DFT results

compound; space group; system; functional; remark; net Bader charge on Ga in the ground state [e]; defect-induced change in the Bader charge on gallium [e]
InGaZnO4; P2/m; Ga_Zn–Zn_Ga, Ga and Zn ordered in rows, charge 0, atom: Ga with 5 O at 1.86 to 2.09 Å, part of the defect; r2SCAN meta-GGA; -; 1.94; 0.01
wurtzite GaN; -; v_N, charge +1, atom: Ga with 3 N at 1.93 to 1.94 Å, 1.9 Å from the defect; r2SCAN meta-GGA; the vacancy's electrons may be shared out unevenly; 1.25; -0.36